Computed values

Mg₃NF₃ (No. 221) | PET-OMAD-S (machine-learned potential) | bulk modulus 113 GPa
MgZrZnSn (Pmmm) | PBEsol | bulk modulus 87 GPa
Si₉C (No. 160) | SevenNet-l3i5 (machine-learned potential) | bulk modulus 94 GPa
SrAg2GaGe (I4mm) | PBEsol | bulk modulus 70 GPa
Al₃ZnY₃Si₂ (No. 189) | PET-OMat-S (machine-learned potential) | bulk modulus 85 GPa
CuRhMoW (No. 47) | MACE-MPA-0 (machine-learned potential) | bulk modulus 288 GPa
In₅Al₂As₄Bi₃ (No. 160) | SevenNet-l3i5 (machine-learned potential) | bulk modulus 41 GPa
GaTa₈ (No. 139) | PET-OMat-S (machine-learned potential) | bulk modulus 176 GPa
AlCu₂Pt (No. 216) | HSE06 | bulk modulus 166 GPa
AgNi₃Co₂ (No. 123) | SevenNet-0 (machine-learned potential) | bulk modulus 186 GPa
Al₃TaTi₂ (No. 65) | HSE06 | bulk modulus 136 GPa
MgCd2STe2 (P3m1) | r2SCAN | bulk modulus 43 GPa
WZn₃N₄ (No. 121) | PET-MAD-S 1.6 (machine-learned potential) | bulk modulus 156 GPa
CGe₃Si₈ (No. 156) | PET-OMAD-S (machine-learned potential) | bulk modulus 90 GPa
Co₂LiGe (No. 225) | PET-OMAD-S (machine-learned potential) | bulk modulus 165 GPa
Zr3SiO (Cmcm) | MACE-MPA-0 (machine-learned potential) | bulk modulus 153 GPa
ZrSiC2 (P63mc) | PET-OMat-S (machine-learned potential) | bulk modulus 153 GPa
InAlTe3 (Cc) | PBEsol | bulk modulus 23 GPa
AuK₂Sb (No. 63) | PET-OMAD-S (machine-learned potential) | bulk modulus 17 GPa
TaNbCN (No. 157) | PET-OMat-S (machine-learned potential) | bulk modulus 275 GPa
GaAl₂Rh₃Ir₃Sc₃ (No. 44) | MACE-MPA-0 (machine-learned potential) | bulk modulus 191 GPa
Ba₂SbZnN (No. 123) | r2SCAN | bulk modulus 43 GPa
SnPtS (No. 29) | PET-MAD-S 1.6 (machine-learned potential) | bulk modulus 115 GPa
AuPt₃Ca₂ (No. 166) | PET-OMat-S (machine-learned potential) | bulk modulus 113 GPa
Ga₂AgLiSe₃Te (No. 1) | PBEsol | bulk modulus 44 GPa
AlAgGeSe₄ (No. 82) | PET-OMat-S (machine-learned potential) | bulk modulus 29 GPa
Cd₃Zr₂ (No. 129) | PBEsol | bulk modulus 90 GPa
Mo₂TiWC₄ (No. 25) | SevenNet-0 (machine-learned potential) | bulk modulus 319 GPa
B2 HfRu (No. 221) | PBEsol | bulk modulus 216 GPa
Cs3Br2Cl (Cmcm) | PET-OMAD-S (machine-learned potential) | bulk modulus 13 GPa
In2Al2N3Sb (Pm) | PET-OMat-S (machine-learned potential) | bulk modulus 90 GPa
Mg4ZnO5 (R-3m) | PBEsol | bulk modulus 166 GPa